DFT results

bare (110)-oriented tantalum surface, ordered monolayer of the phosphonic acid C6H7O3P (R-PO(OH)2 → RPO3* + H2, R = phenyl) by rev-vdW-DF2 (remark: not checked against measurements; a small difference, which magnifies errors) -> reaction energy per added molecule (on going from 3.72 to 4.35 per nm², negative if favourable) -3.4 eV, reaction energy per added molecule (on going from 4.35 to 5.21 per nm², negative if favourable) -2.1 eV
bare rutile SnO2(110), ordered monolayer of the carboxylic acid C8H8O2 (R-COOH → RCOO* + H*, R = benzyl, H* on a surface anion) by BEEF-vdW on rev-vdW-DF2 geometries (remark: not checked against measurements; sensitive to the slab's thickness; a small difference, which magnifies errors) -> reaction energy per added molecule (on going from 2.33 to 3.11 per nm², negative if favourable) -1.8 eV